Calculated properties

| crystal | symmetry | case | method | remark | result |
|---|---|---|---|---|---|
| Ba2SrTiAl2O9 | P-3m1 | - | WC | doubtful: it includes the strain energy of another functional's geometry | formation energy from the elements -2.96 eV atom⁻¹ |
| (010)-oriented orthorhombic Mg₈Ag₂In surface | Imm2, #44 | 14.2 Å film | HISS | doubtful: it includes the strain energy of another functional's geometry | specific surface energy 0.76 J/m2 |
| rhombohedral NaTaN₂ | R3̄m, #166 | - | HSE06 | - | calculated band-gap energy 2.20 eV |
| rhombohedral Pb₆SnS₇ | R3̄, #148 | - | MACE-MPA-0 (machine-learned potential) | - | Hill-averaged shear modulus GH 24.41 GPa; VRH Young's modulus 63.03 GPa; C11 81.05 GPa; C12 29.36 GPa; C13 40.16 GPa; C33 70.60 GPa |
| orthorhombic NaCuF₃ | Pnma, #62 | - | TASK | - | maximum local spin moment 0.776 μB |
| (101̄0)-oriented hexagonal Sr₂Pt₃Zn₆ surface | P6̄2m, #189 | 13.3 Å film | SG4 | doubtful: it includes the strain energy of another functional's geometry | specific surface energy 0.98 J/m2 |
| (001)-oriented tetragonal AuCu₃Al₂ surface | I4₁/amd, #141 | 5.7 Å film | PBEsol | doubtful | work function φ 4.56 eV |
| monoclinic Sr₃Ga₃Al₂ | P2₁/m, #11 | neutral V_{Al}, 32-atom cell, from the pure elements | PBEsol | - | E_f 1.48 eV |
| Ir2AuTe4 | Fd-3m | I substituting for Te, 1 in 32 | PBEsol | doubtful: two programs disagree under PBEsol | substitution energy 0.43 eV |
| monoclinic Ge₆TeS₅ | Cm, #8 | - | PBEsol+SOC | doubtful: it includes the strain energy of another functional's geometry | formation energy from the elements -0.23 eV atom⁻¹ |
| (100)-oriented orthorhombic Ti₃MoGa₂ surface | Cmmm, #65 | 8.5 Å film | SG4 | - | work function φ 4.40 eV |
| ordered W₀.₅Mo₀.₅S₁.₅Se₀.₅ | - | As_{S} (site 2 of 3) in a sheet, 16.7% As | HSE06 | - | calculated largest gap near EF 1.799 eV; calculated HOMO-LUMO energy gap ΔEHL 0.000 eV |
| rhombohedral WRu₃Ge₄ | R3, #146 | neutral Ge_{Ru}, 32-atom cell | HSE06 | - | average DOS within approximately ±0.4 eV of the Fermi level 0.359 states/eV per atom |
| CaZnAsH | R-3m | (11-20) surface, 10.2 Å film | mBEEF | doubtful: it includes the strain energy of another functional's geometry | specific surface energy 0.65 J/m2 |
| (110)-oriented cubic ScAuCuGa surface | F4̄3m, #216 | 11.2 Å film | LDA | - | average DOS within approximately ±0.2 eV of the Fermi level 0.493 states/eV per atom |
| rhombohedral GaBSb₂ | R3m, #160 | neutral V_{Sb} (next to 1 B and 3 Ga), 28-atom cell, from the pure elements | rev-vdW-DF2 | doubtful: it includes the strain energy of another functional's geometry | E_f 0.13 eV |